r²SCAN+rVV10 gives pyridine on clean Ru(0001) (molecular adsorption, coverage 0.99 nm⁻²) a shortest bond from adsorbate C to surface Ru of 2.15 Å, a shortest bond from adsorbate N to surface Ru of 2.08 Å, a largest change in d(C–C) from the free to the adsorbed molecule of 0.053 Å, a largest change in C-N bond length on adsorption of 0.048 Å and a largest change in C-H bond length on adsorption of 0.010 Å.